DFT results

r2SCAN+rVV10 run on ordered In0.6Al0.4P0.8Sb0.2 [R3m], +1.5% isotropic strain within the (0001) plane (remark: doubtful: the gap is so narrow that the bands may be crossed or inverted) finished: calculated band gap = 0.11 eV